Calculated properties

| crystal | space group | case | theory | calculated band gap [eV] | measured |
|---|---|---|---|---|---|
| GeSi2N4 | P21/m | - | HSE06@PBE | 5.22 | - |
| CdCl2-type NiCl2 | R-3m | at 4.5 GPa | LDA | 0.44 | NiCl2 (R-3m) at ambient pressure: band gap = 4.7 eV |
| InAlSb2 | Pmn21 | +1.5% biaxial strain in the (100) plane | PBEsol | 0.18 | - |
| Ga2NP | P3m1 | -2.4% biaxial strain in the (0001) plane | PBEsol | 0.00 | - |